DFT results

Crystal  Space group  Method  Result
gallium titanium oxide (Ga₂Ti₂O₇)  C2/m  r2SCAN+U  mass density 4.36 g/cm^3; formation energy with respect to competing phases 123 meV atom⁻¹
ordered Hf₀.₅Zr₀.₅Ir  Cmcm  the Boltzmann equation for a metal (on r2SCAN's electron-phonon coupling, with PBEsol's spin-orbit correction)  electron λ_mfp (300 K, r2SCAN, any SOC correction applied) 14.0 nm; phonon contribution to the electrical resistivity at 300 K 14.15 micro-ohm cm; ρ(300 K) for 8 nm × 8 nm wire (r2SCAN, SOC-corrected where applicable) 11.4 micro-ohm cm; τ_Drude (300 K, r2SCAN, SOC-corrected where applicable) 21.8 fs; r2SCAN electrical resistivity anisotropy ratio (max/min, including any SOC correction) 7.48; minimum over directions of the phonon-limited resistivity ρ at 300 K (r2SCAN, with SOC correction if any) 7.35 micro-ohm cm